{"formula": "1T-HfS2", "case": "Ge-for-S substitution", "xc": "DD-RSH-CAM", "shortest Ge–S bond length, q = +4 [Å]": 2.40, "displacement of Ge from the lattice site in charge state +4 [Å]": 1.62, "shortest Ge–Hf bond length, q = 0 [Å]": 2.80, "displacement of Ge from the lattice site in charge state 0 [Å]": 0.35, "shortest Ge–Hf bond length, q = -1 [Å]": 2.66, "displacement of Ge from the lattice site in charge state -1 [Å]": 0.38}